Simulation summary

Chevrel-phase Mo6TbS8
functional: DFT (r2SCAN)
zz component of the Mo electric-field-gradient tensor in its principal axis system: 3.61 ×10²¹ V/m²
quadrupole asymmetry parameter for molybdenum: 0.82
absolute value of the nuclear quadrupole coupling constant of molybdenum: 1.92 MHz
max. NQR freq. (Mo): 0.524 MHz

CmPdCuSi2 in I-4m2, no. 119
functional: DFT (r2SCAN)
zz component of the Pd electric-field-gradient tensor in its principal axis system: -1.63 ×10²¹ V/m²
quadrupole asymmetry parameter for palladium: 0.07
absolute value of the nuclear quadrupole coupling constant of palladium: 26.0 MHz
max. NQR freq. (Pd): 7.80 MHz
zz component of the Cu electric-field-gradient tensor in its principal axis system: -0.15 ×10²¹ V/m²
quadrupole asymmetry parameter for copper: 0.26

C4H8Cl3MnN in Cmc21, no. 36
functional: r²SCAN+rVV10
zz component of the N electric-field-gradient tensor in its principal axis system: 1.84 ×10²¹ V/m²
quadrupole asymmetry parameter for nitrogen: 0.74
absolute value of the nuclear quadrupole coupling constant of nitrogen: 0.911 MHz
max. NQR freq. (N): 0.853 MHz
zz component of the Mn electric-field-gradient tensor in its principal axis system: -1.11 ×10²¹ V/m²
quadrupole asymmetry parameter for manganese: 0.93

Zn2PdMgLa in Imm2, no. 44
functional: DFT (r2SCAN)
zz component of the La electric-field-gradient tensor in its principal axis system: 5.27 ×10²¹ V/m²
quadrupole asymmetry parameter for lanthanum: 0.43
absolute value of the nuclear quadrupole coupling constant of lanthanum: 26.3 MHz
max. NQR freq. (La): 5.52 MHz
zz component of the Mg electric-field-gradient tensor in its principal axis system: -0.77 ×10²¹ V/m²
quadrupole asymmetry parameter for magnesium: 0.39

Cr2ZnBaO8 in R-3, no. 148
functional: DFT (r2SCAN)
zz component of the Ba electric-field-gradient tensor in its principal axis system: 1.91 ×10²¹ V/m²
quadrupole asymmetry parameter for barium: 0.00
absolute value of the nuclear quadrupole coupling constant of barium: 10.9 MHz
max. NQR freq. (Ba): 5.45 MHz
zz component of the Zn electric-field-gradient tensor in its principal axis system: -0.36 ×10²¹ V/m²
quadrupole asymmetry parameter for zinc: 0.00

LaTl2KBr6 in P21/c, no. 14
functional: r²SCAN+rVV10
zz component of the K electric-field-gradient tensor in its principal axis system: 0.92 ×10²¹ V/m²
quadrupole asymmetry parameter for potassium: 0.18
absolute value of the nuclear quadrupole coupling constant of potassium: 1.34 MHz
max. NQR freq. (K): 0.675 MHz
zz component of the Tl electric-field-gradient tensor in its principal axis system: 5.56 ×10²¹ V/m²
quadrupole asymmetry parameter for thallium: 0.61

In4Cl3F in Pmn21, no. 31
functional: r²SCAN+rVV10
zz component of the F electric-field-gradient tensor in its principal axis system: 3.42 ×10²¹ V/m²
quadrupole asymmetry parameter for fluorine: 0.36

ZrGa2PbCl8 in P2/m, no. 10
functional: r²SCAN+rVV10
zz component of the Zr electric-field-gradient tensor in its principal axis system: -8.31 ×10²¹ V/m²
quadrupole asymmetry parameter for zirconium: 0.13
absolute value of the nuclear quadrupole coupling constant of zirconium: 35.3 MHz
max. NQR freq. (Zr): 10.6 MHz

CdLaSbO in P4/nmm, no. 129
functional: DFT (r2SCAN)
zz component of the Sb electric-field-gradient tensor in its principal axis system: 10.8 ×10²¹ V/m²
quadrupole asymmetry parameter for antimony: 0.00
absolute value of the nuclear quadrupole coupling constant of antimony: 142 MHz
max. NQR freq. (Sb): 42.5 MHz
zz component of the O electric-field-gradient tensor in its principal axis system: -0.39 ×10²¹ V/m²
quadrupole asymmetry parameter for oxygen: 0.00

Cs3Rb2InI6 in C2/m
functional: r²SCAN+rVV10
zz component of the Rb electric-field-gradient tensor in its principal axis system: 1.07 ×10²¹ V/m²
quadrupole asymmetry parameter for rubidium: 0.06
absolute value of the nuclear quadrupole coupling constant of rubidium: 3.44 MHz
max. NQR freq. (Rb): 1.72 MHz
zz component of the In electric-field-gradient tensor in its principal axis system: 0.37 ×10²¹ V/m²
quadrupole asymmetry parameter for indium: 0.36

Bi2Pb5S8 in P-3m1, no. 164
functional: r²SCAN+rVV10
zz component of the Bi electric-field-gradient tensor in its principal axis system: 3.04 ×10²¹ V/m²
quadrupole asymmetry parameter for bismuth: 0.00
absolute value of the nuclear quadrupole coupling constant of bismuth: 31.0 MHz
max. NQR freq. (Bi): 5.17 MHz

RbNp2SbS8 in Cm
functional: r²SCAN+rVV10
zz component of the Rb electric-field-gradient tensor in its principal axis system: 2.46 ×10²¹ V/m²
quadrupole asymmetry parameter for rubidium: 0.60
absolute value of the nuclear quadrupole coupling constant of rubidium: 7.95 MHz
max. NQR freq. (Rb): 4.21 MHz
zz component of the Sb electric-field-gradient tensor in its principal axis system: -21.8 ×10²¹ V/m²
quadrupole asymmetry parameter for antimony: 0.68

RhLaSe in P3m1, no. 156
functional: DFT (r2SCAN)
zz component of the Se electric-field-gradient tensor in its principal axis system: -16.1 ×10²¹ V/m²
quadrupole asymmetry parameter for selenium: 0.00

SnBe2GeP4 in I-4, no. 82
functional: DFT (r2SCAN)
zz component of the P electric-field-gradient tensor in its principal axis system: -8.29 ×10²¹ V/m²
quadrupole asymmetry parameter for phosphorus: 0.62

AlFe4Zr in F-43m, no. 216
functional: DFT (r2SCAN)
zz component of the Zr electric-field-gradient tensor in its principal axis system: 0.00 ×10²¹ V/m²
zz component of the Fe electric-field-gradient tensor in its principal axis system: -7.24 ×10²¹ V/m²
quadrupole asymmetry parameter for iron: 0.00
zz component of the Al electric-field-gradient tensor in its principal axis system: 0.00 ×10²¹ V/m²

Ru3Nb2Sc in P4/mmm, no. 123
functional: DFT (r2SCAN)
zz component of the Sc electric-field-gradient tensor in its principal axis system: -0.32 ×10²¹ V/m²
quadrupole asymmetry parameter for scandium: 0.00
absolute value of the nuclear quadrupole coupling constant of scandium: 1.69 MHz
max. NQR freq. (Sc): 0.363 MHz
zz component of the Nb electric-field-gradient tensor in its principal axis system: 0.80 ×10²¹ V/m²
quadrupole asymmetry parameter for niobium: 0.00